Calculated properties

Fe1 Na4 O3 (Cc), neutral vacant sodium site (Va$_{Na}$) (site 1 of 4), supercell size: 32 atoms, reference: pure elements by optB88-vdW (remark: doubtful: it includes the strain energy of another functional's geometry) => formation energy 1.63 eV